Computed values

PBEsol gives the (110) surface of Ti2MoAl (Fm-3m) (6.7 Å film) an average distance from each atom to its closest neighbor of 2.656 Å, a film thickness t from the outermost nuclear positions of 4.444 Å and a min. internuclear distance of 2.578 Å.